First-principles data

At the r²SCAN+rVV10 level, Zn in place of Ga at the 180° domain wall on (21-30) in wurtzite GaN (an IDB* with a kink every 2½ cells, whose step moves those kinks, charge -1, one defect per 87 Å² of wall) (remark: not checked against measurements) shows an intrinsic domain-wall motion barrier (no defect) for the same wall area of 1.138 eV.

At the LDA on r²SCAN+rVV10 geometries level, Gd dopant on the Zr site at the 180° (100) domain wall in orthorhombic Pca2_1 ZrO2 (unflipped tetragonal distortion, zero polar-layer shift across the wall, q = -1, defect at x = 0, y = 0, z = 0 of the nonpolar parent cell, areal density 1/(51 Å²) on the wall, wall migration with oxygen remaining in the same tetrahedral hole) (remark: not checked against measurements; depends on the cell's width) shows an intrinsic domain-wall motion barrier (no defect) for the same wall area of 0.186 eV.

At the r²SCAN+rVV10 level, the O_i at the 180° (100) domain wall of polar Pca2₁ HfO2 (tetragonal-reversed, polar-in-register wall, charge -2, position (0, 0, 0.5) of the non-polar parent unit cell, one defect every 51 Å² of wall, wall advancing by O crossing the cation plane) (remark: not checked against measurements) shows an intrinsic domain-wall motion barrier (no defect) for the same wall area of 0.097 eV.

At the HSE06 on r²SCAN+rVV10 geometries level, La in place of Zr paired with a vacancy of O at the 180° domain wall on (010) in polar orthorhombic (Pca21) ZrO2 (with the tetragonal pattern kept and the polar layers in register, charge +1, defect at (0, 0, 0) and (0.25, -0.25, -0.25) of the non-polar parent's cell, 3-fold O site, one defect per 54 Å² of wall, wall moving with oxygen staying in its cation tetrahedron) (remark: not checked against measurements) shows an intrinsic domain-wall motion barrier (no defect) for the same wall area of 0.041 eV.

According to r²SCAN on r²SCAN+rVV10 geometries, Gd dopant on the Hf site at the 180° (110) domain wall in orthorhombic Pca2_1 HfO2 (tetragonal-reversed, polar-in-register wall, charge -1, position (0, 0, 0) of the non-polar parent unit cell, one defect every 73 Å² of wall, wall advancing by O crossing the cation plane) (remark: not checked against measurements; depends on the cell's width) has an intrinsic domain-wall motion barrier (no defect) for the same wall area of 0.283 eV.

According to r²SCAN+rVV10, Na substituting for Zn at the 180° domain wall on (21-30) in wurtzite ZnO (IDB* wall with one kink per 2.5 unit cells, moving by kink propagation, q = -1, wall area per defect 89 Å²) (remark: not checked against measurements) has an intrinsic domain-wall motion barrier (no defect) for the same wall area of 0.491 eV.

According to r²SCAN on r²SCAN+rVV10 geometries, N-bound H⁺ at the 180° (21-30) DW in wz-AlN (IDB* wall with one kink per 2.5 unit cells, moving by kink propagation, q = +1, wall area per defect 123 Å²) (remark: not checked against measurements) has an intrinsic domain-wall motion barrier (no defect) for the same wall area of 1.519 eV.

At the LDA on r²SCAN+rVV10 geometries level, substitutional Si on the Hf site with a paired O vacancy at the 180° domain boundary on the (010) plane in polar Pca2₁ HfO2 (tetragonal order retained and polar layers in registry across the DW, defect charge 0, sites (0, 0, 0) and (0.25, -0.25, 0.25) of the nonpolar reference cell, O site coordination 3, 1 pair/53 Å² of DW, DW propagation by intra-tetrahedral O displacement) (remark: not checked against measurements; may be far too low, as this method favours a form midway through the step) shows an intrinsic domain-wall motion barrier (no defect) for the same wall area of 0.191 eV.

At the PBEsol on r²SCAN+rVV10 geometries level, Y in place of Zn at the 180° domain wall on (21-30) in wurtzite ZnO (an IDB* with a kink every 2½ cells, whose step moves those kinks, charge +1, one defect per 89 Å² of wall) (remark: not checked against measurements) shows an intrinsic domain-wall motion barrier (no defect) for the same wall area of 0.482 eV.